First-principles data

At the vdW-DF-cx level, the (11-20) surface of Hf2ZrN2 in R3m (9.6 Å film) shows a WF of 2.92 eV.

According to DFT (LDA), cubic InZnLaCa(110) in F-43m, #216 (d_slab = 8.0 Å) has a WF of 3.59 eV.

At the SG4 level, the (100) surface of Pd5Au in Cmmm (7.8 Å film) shows a WF of 5.10 eV.

According to DFT-PBEsol, tetragonal CuYbAs2(100) in P4/nmm, #129 (d_slab = 5.8 Å) has a WF of 4.34 eV.